Calculated properties

Within HSE06 on r²SCAN geometries, an O atom (bonded to 3 In and 1 Ga; 3.57 Å from the defect) at interstitial H (charge -1; as a hydroxyl; nearest metals Ga at 2.5 Å, In at 2.6 Å, In at 2.8 Å, In at 2.8 Å and In at 3.1 Å) in underdense amorphous InGaZnO4 of density 5.24 g/cm³ (remark: such values missed their lab check; a learned potential made the glass; metals trap two of the electrons, and in HSE06 such forms are almost never as stable as charge +1) is found to have a ¹⁷O C_Q of 2.62 MHz.
An O atom (neighbours Ga at 1.87 Å (which has 4 O), Ga at 1.90 Å (4 O), Ga at 1.92 Å (4 O); 2.81 Å from the defect) at an O vacancy (charge 0; the missing O was bonded to 3 Ga; nearest metals Ga at 1.5 Å, Ga at 1.6 Å, Ga at 2.2 Å, Ga at 3.4 Å and Ga at 3.5 Å) in a-Ga2O3 was studied in DFT (r2SCAN) (remark: such values missed their lab check; a learned potential made the glass), where its ¹⁷O C_Q equals 5.77 MHz and its quadrupolar asymmetry equals 0.61.